Simulation summary

formula & symmetry & case & functional & result \\
\hline
HfTi3Si4 & Pm, no. 6 & -1.5% biaxial strain in the (001) plane & DFT (PBEsol) & V/N 15 Å³/atom \\
LaAgO3 & Pm-3m, no. 221 & - & DFT (PBE) & average DOS within approximately ±0.2 eV of the Fermi level 0.182 states/eV per atom \\